Computed values

compound; system; method; remark; result
reaction Hf(N(CH3)2)Cp(NH)* → HfCp(NH)* + N(CH3)2* on Hf/N-terminated HfN(100); -; harmonic transition-state theory on RPBE//rev-vdW-DF2; -; "log₁₀ of the forward rate constant k_f (s⁻¹) at 200 °C -0.5; log₁₀ of the forward rate constant k_f (s⁻¹) at 300 °C 1.9; log₁₀ of the forward rate constant k_f (s⁻¹) at 400 °C 3.6; log10 of the reverse rate coefficient in s⁻¹ per surface site at 300 °C, for unit coverages of the reacting species 3.3"
NH3_ads + F_ads → NH2_ads + HF_ads on mixed Si/Ti-terminated C54-TiSi2(131) (a < b < c); -; harmonic transition-state theory on optB88-vdW//rev-vdW-DF2; the same calculation in rev-vdW-DF2 missed its lab check on barriers; "log10 of the site-normalized forward rate constant in s⁻¹ at unit coverages, 200 °C -6.0; log10 of the site-normalized forward rate constant in s⁻¹ at unit coverages, 300 °C -2.7; log10 of the site-normalized forward rate constant in s⁻¹ at unit coverages, 400 °C -0.3; log10 of the reverse rate coefficient in s⁻¹ per surface site at 300 °C, for unit coverages of the reacting species 11.8"
reaction H2* → 2 H* on Si-terminated tetragonal WSi2(112) precovered with 4.8 CH per nm²; A = 1.24 nm²; harmonic transition-state theory on rev-vdW-DF2; "this method missed its lab check on clean surfaces' barriers; the surface itself rearranges"; "log₁₀ of the forward rate constant k_f (s⁻¹) at 200 °C 3.9; log₁₀ of the forward rate constant k_f (s⁻¹) at 300 °C 4.9; log₁₀ of the forward rate constant k_f (s⁻¹) at 400 °C 5.6; log10 of the reverse rate coefficient in s⁻¹ per surface site at 300 °C, for unit coverages of the reacting species -3.5; log10 of the unblocked reaction probability per gas-surface encounter at 300 °C (no blocking by the layer) -6.6"
decomposition of HCN* to CH* + N* on the Al/Co termination of CoAl(110) in the presence of preadsorbed aluminum (14.3 atoms/nm²); A = 0.91 nm²; harmonic transition-state theory on rev-vdW-DF2; this method missed its lab check on clean surfaces' barriers; "log₁₀ of the forward rate constant k_f (s⁻¹) at 200 °C 4.3; log₁₀ of the forward rate constant k_f (s⁻¹) at 300 °C 5.9; log₁₀ of the forward rate constant k_f (s⁻¹) at 400 °C 7.0; reactive sticking coefficient at 300 °C (log10) 0.0"
reaction Si2H6* → 2 SiH3* on Si-terminated CoSi2(111) precovered with 3.4 (EtCp) per nm²; A = 1.49 nm²; harmonic transition-state theory on r2SCAN+rVV10//rev-vdW-DF2; "the same calculation in rev-vdW-DF2 missed its lab check on clean surfaces' barriers; the layer has a lower arrangement that the search missed; DFT didn't follow the whole path"; "log₁₀ of the forward rate constant k_f (s⁻¹) at 200 °C -12.4; log₁₀ of the forward rate constant k_f (s⁻¹) at 300 °C -8.5; log₁₀ of the forward rate constant k_f (s⁻¹) at 400 °C -5.7; log10 of the unblocked reaction probability per gas-surface encounter at 300 °C (no blocking by the layer) -20.7"
bond scission of adsorbed CHCHCH that gives C2H2* and CH* on the Al-terminated (100) surface of NiAl; -; harmonic transition-state theory on rev-vdW-DF2; "this method missed its lab check on barriers; a much lower path may exist"; "log₁₀ of the forward rate constant k_f (s⁻¹) at 200 °C -8.2; log₁₀ of the forward rate constant k_f (s⁻¹) at 300 °C -4.5; log₁₀ of the forward rate constant k_f (s⁻¹) at 400 °C -1.9; log10 of the reverse rate coefficient in s⁻¹ per surface site at 300 °C, for unit coverages of the reacting species -2.7"
CH3CH2CH2CH(ads) → CH3CH2CH2C(ads) + H(ads) on Al-terminated Ni2Al3(10-11); -; harmonic transition-state theory on r2SCAN+rVV10//rev-vdW-DF2; the same calculation in rev-vdW-DF2 missed its lab check on barriers; "log₁₀ of the forward rate constant k_f (s⁻¹) at 200 °C 0.8; log₁₀ of the forward rate constant k_f (s⁻¹) at 300 °C 3.0; log₁₀ of the forward rate constant k_f (s⁻¹) at 400 °C 4.5; log10 of the reverse rate coefficient in s⁻¹ per surface site at 300 °C, for unit coverages of the reacting species -3.4"
dissociation of adsorbed SiBrCl2 into adsorbed SiCl2 and Br on Mo/Si-terminated tetragonal MoSi2(110); -; harmonic transition-state theory on RPBE//rev-vdW-DF2; -; "log₁₀ of the forward rate constant k_f (s⁻¹) at 200 °C 13.0; log₁₀ of the forward rate constant k_f (s⁻¹) at 300 °C 13.1; log₁₀ of the forward rate constant k_f (s⁻¹) at 400 °C 13.1; log10 of the reverse rate coefficient in s⁻¹ per surface site at 300 °C, for unit coverages of the reacting species 10.6"
*AlCl2 → *AlCl + *Cl on the Al/Ru-terminated RuAl(110) facet; -; harmonic transition-state theory on r2SCAN+rVV10//rev-vdW-DF2; "the same calculation in rev-vdW-DF2 missed its lab check on barriers; the slab's lower magnetic state isn't used"; "log₁₀ of the forward rate constant k_f (s⁻¹) at 200 °C 11.1; log₁₀ of the forward rate constant k_f (s⁻¹) at 300 °C 11.3; log₁₀ of the forward rate constant k_f (s⁻¹) at 400 °C 11.5; log10 of the reverse rate coefficient in s⁻¹ per surface site at 300 °C, for unit coverages of the reacting species 9.9"
the reaction Ru(cyclo[CH2CHCHCHCHCH])(PhEt)* → Ru(PhEt)* + cyclo[CH2CHCHCHCHCH]* on Ru(10-15); PhEt: ethylbenzene; harmonic transition-state theory on RPBE//rev-vdW-DF2; an adsorbate's ring lies on the surface, and has nearly left its metal; "log₁₀ of the forward rate constant k_f (s⁻¹) at 200 °C 11.1; log₁₀ of the forward rate constant k_f (s⁻¹) at 300 °C 11.4; log₁₀ of the forward rate constant k_f (s⁻¹) at 400 °C 11.6; log10 of the reverse rate coefficient in s⁻¹ per surface site at 300 °C, for unit coverages of the reacting species 0.6"
reaction Al(CH3CH(CH2)CH3)3* → Al(CH3CH(CH2)CH3)2* + CH3CH(CH2)CH3* on Al/Sc-terminated Al3Sc(111) precovered with 10.3 Sc per nm²; A = 2.03 nm²; harmonic transition-state theory on rev-vdW-DF2; "this method missed its lab check on clean surfaces' barriers; the surface itself rearranges; no saddle was found on the path; may be too fast, as any rise to the separated fragments isn't counted"; "log₁₀ of the forward rate constant k_f (s⁻¹) at 200 °C 10.9; log₁₀ of the forward rate constant k_f (s⁻¹) at 300 °C 11.5; log₁₀ of the forward rate constant k_f (s⁻¹) at 400 °C 12.0; reactive sticking coefficient at 300 °C (log10) 0.0"
reaction Hf(CH3)2(Cp)* → Hf(CH3)2* + (Cp)* on Si-terminated HfSi(210) (axes b < c < a); -; harmonic transition-state theory on rev-vdW-DF2; "this method missed its lab check on barriers; DFT didn't follow the whole path"; "log₁₀ of the forward rate constant k_f (s⁻¹) at 200 °C -0.6; log₁₀ of the forward rate constant k_f (s⁻¹) at 300 °C 2.0; log₁₀ of the forward rate constant k_f (s⁻¹) at 400 °C 3.8; log10 of the reverse rate coefficient in s⁻¹ per surface site at 300 °C, for unit coverages of the reacting species 7.9"
elementary step cyclo[C(CHCH3)CHCHCHCH]* → cyclo[C(CHCH2)CHCHCHCH]* + H* on the Rh(100) surface; -; harmonic transition-state theory on optB88-vdW//rev-vdW-DF2; the same calculation in rev-vdW-DF2 missed its lab check on barriers; "log₁₀ of the forward rate constant k_f (s⁻¹) at 200 °C 8.8; log₁₀ of the forward rate constant k_f (s⁻¹) at 300 °C 9.5; log₁₀ of the forward rate constant k_f (s⁻¹) at 400 °C 9.9; log10 of the reverse rate coefficient in s⁻¹ per surface site at 300 °C, for unit coverages of the reacting species 6.2; reactive sticking coefficient at 300 °C (log10) 0.0"
the reaction Co(CO)3(NO)* → Co(CO)2(NO)* + CO* on Co/Si-terminated CoSi(100) precovered with 13.7 Si per nm²; 1.17 nm² cell; harmonic transition-state theory on rev-vdW-DF2; "this method missed its lab check on clean surfaces' barriers; an adsorbed state may be short-lived; may be too fast, as any rise to the separated fragments isn't counted"; "log₁₀ of the forward rate constant k_f (s⁻¹) at 200 °C 7.8; log₁₀ of the forward rate constant k_f (s⁻¹) at 300 °C 8.9; log₁₀ of the forward rate constant k_f (s⁻¹) at 400 °C 9.6"
Al(CH3)3I* → Al(CH3)3* + I* on Al/Cu-terminated θ-CuAl2(101); -; harmonic transition-state theory on optB88-vdW//rev-vdW-DF2; "the same calculation in rev-vdW-DF2 missed its lab check on barriers; only an estimate, as no saddle converged"; "log₁₀ of the forward rate constant k_f (s⁻¹) at 200 °C 12.0; log₁₀ of the forward rate constant k_f (s⁻¹) at 300 °C 12.1; log₁₀ of the forward rate constant k_f (s⁻¹) at 400 °C 12.2; log10 of the reverse rate coefficient in s⁻¹ per surface site at 300 °C, for unit coverages of the reacting species 9.7"
elementary step HCOOH* → HCO* + OH* over Ir(111) in the presence of 2.9 preadsorbed CH2CHCH2 species per nm²; A = 1.03 nm²; harmonic transition-state theory on r2SCAN+rVV10//rev-vdW-DF2; the same calculation in rev-vdW-DF2 missed its lab check on clean surfaces' barriers; "log₁₀ of the forward rate constant k_f (s⁻¹) at 200 °C 9.3; log₁₀ of the forward rate constant k_f (s⁻¹) at 300 °C 9.7; log₁₀ of the forward rate constant k_f (s⁻¹) at 400 °C 10.0; log10 of the reverse rate coefficient in s⁻¹ per surface site at 300 °C, for unit coverages of the reacting species 8.7"
elementary step RhF4* → RhF3* + F* on RhAl(110) (Al/Rh termination, C precoverage 7.9 nm⁻²); A = 1.01 nm²; harmonic transition-state theory on RPBE//rev-vdW-DF2; "the surface itself rearranges; the layer rearranges into a lower form than its reference; the layer has a lower arrangement that the search missed; counts from the reactant's rearranged layer; may include a further rebuilding of the surface; the layer is metastable; no saddle was found on the path; further bonds break past the saddle"; "log₁₀ of the forward rate constant k_f (s⁻¹) at 200 °C 13.0; log₁₀ of the forward rate constant k_f (s⁻¹) at 300 °C 13.1; log₁₀ of the forward rate constant k_f (s⁻¹) at 400 °C 13.1"
reaction ZrCp2Cl2* + H* → ZrCpCl2* + CpH* on Si-terminated ZrSi2(021) (axes c < a < b); -; harmonic transition-state theory on RPBE//rev-vdW-DF2; "the barrier may be far too high, as the path may not begin at the reactant's lowest pose; DFT didn't follow the whole path"; "log10 of the site-normalized forward rate constant in s⁻¹ at unit coverages, 200 °C -3.3; log10 of the site-normalized forward rate constant in s⁻¹ at unit coverages, 300 °C -0.4; log10 of the site-normalized forward rate constant in s⁻¹ at unit coverages, 400 °C 1.6; log10 of the reverse rate coefficient in s⁻¹ per surface site at 300 °C, for unit coverages of the reacting species -4.5"
Al(CH3)2–Cl bond-breaking step Al(CH3)2Cl* → Al(CH3)2* + Cl* on Al-terminated D023-ZrAl3(110); -; harmonic transition-state theory on r2SCAN+rVV10//rev-vdW-DF2; the same calculation in rev-vdW-DF2 missed its lab check on barriers; "log₁₀ of the forward rate constant k_f (s⁻¹) at 200 °C 11.2; log₁₀ of the forward rate constant k_f (s⁻¹) at 300 °C 11.5; log₁₀ of the forward rate constant k_f (s⁻¹) at 400 °C 11.6; log10 of the reverse rate coefficient in s⁻¹ per surface site at 300 °C, for unit coverages of the reacting species 11.4; reactive sticking coefficient at 300 °C (log10) 0.0"
H-transfer step from adsorbed CCHCH2O to the Pt(111) surface, CCHCH2O* → CCHCHO* + H*; -; harmonic transition-state theory on r2SCAN+rVV10//rev-vdW-DF2; the same calculation in rev-vdW-DF2 missed its lab check on barriers; "log₁₀ of the forward rate constant k_f (s⁻¹) at 200 °C 9.4; log₁₀ of the forward rate constant k_f (s⁻¹) at 300 °C 10.0; log₁₀ of the forward rate constant k_f (s⁻¹) at 400 °C 10.4; log10 of the reverse rate coefficient in s⁻¹ per surface site at 300 °C, for unit coverages of the reacting species 2.3"
cleavage of CH3CH2CH2CH2* into CH3CH2CH2CH* and H* on Al/Cu-terminated η2-CuAl(001) (setting with b shortest and a longest); -; harmonic transition-state theory on rev-vdW-DF2; "this method missed its lab check on barriers; the barrier may be too low, as DFT didn't follow the whole path"; "log₁₀ of the forward rate constant k_f (s⁻¹) at 200 °C -5.6; log₁₀ of the forward rate constant k_f (s⁻¹) at 300 °C -2.4; log₁₀ of the forward rate constant k_f (s⁻¹) at 400 °C -0.2; log10 of the reverse rate coefficient in s⁻¹ per surface site at 300 °C, for unit coverages of the reacting species 1.6"
reaction TiCpCl3* → TiCl3* + (Cp)* on Al-terminated γ-TiAl(110) precovered with 5.8 C2H5 per nm²; A = 1.37 nm²; harmonic transition-state theory on optB88-vdW//rev-vdW-DF2; "the same calculation in rev-vdW-DF2 missed its lab check on clean surfaces' barriers; the surface itself rearranges; the layer rearranges into a higher form than its reference, and a lower one may exist; may include a further rebuilding of the surface; only an estimate, as no saddle converged; may be too fast, as any rise to the separated fragments isn't counted"; "log₁₀ of the forward rate constant k_f (s⁻¹) at 200 °C -28.0; log₁₀ of the forward rate constant k_f (s⁻¹) at 300 °C -20.9; log₁₀ of the forward rate constant k_f (s⁻¹) at 400 °C -15.9; log10 of the unblocked reaction probability per gas-surface encounter at 300 °C (no blocking by the layer) -31.7"
reaction Si2H6* → 2 SiH3* on Ni/Si-terminated NiSi(111) precovered with 1.9 (EtCp) per nm²; A = 1.54 nm²; harmonic transition-state theory on optB88-vdW//rev-vdW-DF2; "the same calculation in rev-vdW-DF2 missed its lab check on clean surfaces' barriers; the barrier may be far too high, as the top wasn't joined to the reactant; no saddle, as the path falls straight to the products"; "log₁₀ of the forward rate constant k_f (s⁻¹) at 200 °C 2.4; log₁₀ of the forward rate constant k_f (s⁻¹) at 300 °C 3.7; log₁₀ of the forward rate constant k_f (s⁻¹) at 400 °C 4.6; log10 of the reverse rate coefficient in s⁻¹ per surface site at 300 °C, for unit coverages of the reacting species -7.1"
reaction MoCp(CO)2(NO)* → Mo(cyclo[CCHCHCHCH])(CO)2(NO)* + H* on Mo(110) precovered with 9.1 CO per nm²; A = 1.75 nm²; harmonic transition-state theory on RPBE//rev-vdW-DF2; "an adsorbed state may be short-lived; the barrier may be too high, as the path starts above the reactants' lowest state; the layer rearranges into a higher form than its reference, and a lower one may exist; may be too fast, as any rise to the separated fragments isn't counted"; "log₁₀ of the forward rate constant k_f (s⁻¹) at 200 °C -21.8; log₁₀ of the forward rate constant k_f (s⁻¹) at 300 °C -15.8; log₁₀ of the forward rate constant k_f (s⁻¹) at 400 °C -11.6"
SiH3N(CH3)2(ads) → SiH2N(CH3)2(ads) + H(ads) on Mo3Si(110) (Si termination, Br precoverage 7.4 nm⁻²); A = 1.35 nm²; harmonic transition-state theory on RPBE//rev-vdW-DF2; "getting through the layer probably has a higher barrier; may be too fast, as any rise to the separated fragments isn't counted; the reactant is unbound in this method, so this means little"; "log₁₀ of the forward rate constant k_f (s⁻¹) at 200 °C -14.8; log₁₀ of the forward rate constant k_f (s⁻¹) at 300 °C -10.6; log₁₀ of the forward rate constant k_f (s⁻¹) at 400 °C -7.7"
NbF5* dissociation to NbF4* + F* on the (10-12) face of Si-terminated NbSi2 carrying 6.5 CH3 per nm²; A = 1.53 nm²; harmonic transition-state theory on r2SCAN+rVV10//rev-vdW-DF2; "the same calculation in rev-vdW-DF2 missed its lab check on clean surfaces' barriers; the surface itself rearranges; an adsorbed state may be short-lived; the layer rearranges into a higher form than its reference, and a lower one may exist; may include a further rebuilding of the surface; only an estimate, as no saddle converged; may be too fast, as any rise to the separated fragments isn't counted"; "log₁₀ of the forward rate constant k_f (s⁻¹) at 200 °C -0.3; log₁₀ of the forward rate constant k_f (s⁻¹) at 300 °C 1.4; log₁₀ of the forward rate constant k_f (s⁻¹) at 400 °C 2.6"
reaction AlH(Me-amd)* → Al(Me-amd)* + H* on Ni(111); Me-amd: N,N'-dimethylacetamidinate; harmonic transition-state theory on RPBE//rev-vdW-DF2; no saddle, as the path falls straight to the products; "log₁₀ of the forward rate constant k_f (s⁻¹) at 200 °C 13.0; log₁₀ of the forward rate constant k_f (s⁻¹) at 300 °C 13.1; log₁₀ of the forward rate constant k_f (s⁻¹) at 400 °C 13.1; log10 of the reverse rate coefficient in s⁻¹ per surface site at 300 °C, for unit coverages of the reacting species -4.7"
reaction SiF4* → SiF3* + F* on Si-terminated IrSi(011) (axes b < a < c) precovered with 5.1 Cl per nm²; A = 1.57 nm²; harmonic transition-state theory on r2SCAN+rVV10//rev-vdW-DF2; "the same calculation in rev-vdW-DF2 missed its lab check on clean surfaces' barriers; the layer rearranges into a higher form than its reference, and a lower one may exist"; "log₁₀ of the forward rate constant k_f (s⁻¹) at 200 °C -2.6; log₁₀ of the forward rate constant k_f (s⁻¹) at 300 °C -0.2; log₁₀ of the forward rate constant k_f (s⁻¹) at 400 °C 1.5; log10 of the reverse rate coefficient in s⁻¹ per surface site at 300 °C, for unit coverages of the reacting species 1.0; log10 of the unblocked reaction probability per gas-surface encounter at 300 °C (no blocking by the layer) -13.0"
reaction Ta((CH3)3CN)(N(CH3)2)3(NH)* → Ta((CH3)3CN)(N(CH3)2)2(NH)* + N(CH3)2* on N-terminated ε-TaN(10-11); -; harmonic transition-state theory on RPBE//rev-vdW-DF2; -; "log₁₀ of the forward rate constant k_f (s⁻¹) at 200 °C 4.4; log₁₀ of the forward rate constant k_f (s⁻¹) at 300 °C 5.9; log₁₀ of the forward rate constant k_f (s⁻¹) at 400 °C 6.9; log10 of the reverse rate coefficient in s⁻¹ per surface site at 300 °C, for unit coverages of the reacting species -11.4"
the reaction SiH3I* → SiH2I* + H* on Sc/Si-terminated ScSi(010) (axes c < a < b); -; harmonic transition-state theory on rev-vdW-DF2; "this method missed its lab check on barriers; a pose with a barely broken bond is lower; the path may rise further; the barrier may be far too high, as the path may not begin at the reactant's lowest pose; it probably has a faster way to split; only an estimate, as no saddle converged"; "log₁₀ of the forward rate constant k_f (s⁻¹) at 200 °C 0.0; log₁₀ of the forward rate constant k_f (s⁻¹) at 300 °C 2.3; log₁₀ of the forward rate constant k_f (s⁻¹) at 400 °C 3.9"